Formula  Symmetry  System  Functional  Result
La2O  R-3m, #166  -  r2SCAN meta-GGA  heat of formation -1.90 eV/atom
Sn3BaS4  R-3m, #166  -  r²SCAN+rVV10  calculated density 4.89 g/cm^3; energy relative to the most stable decomposition products 144 meV atom⁻¹; cohesive energy (E_coh) 4.01 eV/atom
In3AuSr  I4mm, #107  (110) surface  r2SCAN meta-GGA  specific surface energy 0.68 J/m^2
WSrBa2O6  C2/m, #12  -  G0W0 with spin-orbit coupling  calculated band gap Eg 4.78 eV
alpha-AlNaO2  R-3m, #166  -  AFQMC on cohesion (against r²SCAN)  AFQMC correction to E_coh 0.03 eV/atom
Gd3Pd4Zn4  Immm  (011) surface  r2SCAN meta-GGA  E_vac − EF 3.36 eV
Mg3O4H2  P-3m1, #164  -  r²SCAN+rVV10  calculated density 3.03 g/cm^3; energy relative to the most stable decomposition products 18 meV atom⁻¹; cohesive energy (E_coh) 4.78 eV/atom
Sc2CsF7  Cmmm, #65  -  r²SCAN+rVV10  bulk modulus 88 GPa
TaCu3Te2Se2  Cmm2, #35  -  HSE06 with spin-orbit coupling  HSE06 direct–fundamental gap difference including SOC 0.62 eV; HSE06 band gap reduction due to spin-orbit coupling 0.10 eV
Ga2TeS2  I4_1md, #109  -  G0W0 from HSE06 with spin-orbit coupling  E_inv (G0W0, negative for inverted bands) 3.63 eV
Na3BN2  P2_1/c, #14  -  derived from diffusion Monte Carlo on cohesion (with LDA's fixed nodes) and from the RPA on formation and cohesion (on r²SCAN's orbitals)  amount by which the random phase approximation underestimates the cohesive energy 0.15 eV/atom
GaFe4Mn  P-1, #2  -  PBEsol+DMFT at 600 K with a fixed double counting  relative DMFT spectral weight of the magnetic ions at the poorer gap edge (taken as 0 for no gap or a gap set by a wide band) 0.00 %
NiTiB3  Cmcm, #63  -  r2SCAN meta-GGA  modulus of rigidity (G) 185 GPa; modulus of elasticity 449 GPa
Mo3B2  P4/mbm, #127  -  r2SCAN meta-GGA  heat of formation -0.40 eV/atom
Ni2PrCaO6  P2_1/m, #11  -  r2SCAN meta-GGA  bulk modulus 183 GPa
Zr5N4  I4/m, #87  (001) surface  r2SCAN meta-GGA  E_vac − EF 2.65 eV